We ran PBEsol on BeMgZn2S4 in P-42m (-1.5% biaxial strain in the (100) plane) (remark: without LO-TO splitting) and found that its highest-frequency Γ mode without LO–TO splitting is 513 cm^-1.